r2SCAN+rVV10 predicts that a free-standing (-111) film of 6 cation layers cut from monoclinic (P21/c) ZrO2 (bare, doped with 1 Y for Zr and 1 interstitial H per 44 Å² cell, dopants in the second cation layer) (remark: not checked against measurements) has an avg. effective CN of Y of 6.8, an average bond length d_avg at the Y site of 2.259 Å, an average Bader charge of Y of 2.24 e, a min. Y–H dist. of 2.69 Å and an average bond vector change in regions remote from the dopants of 0.02 Å.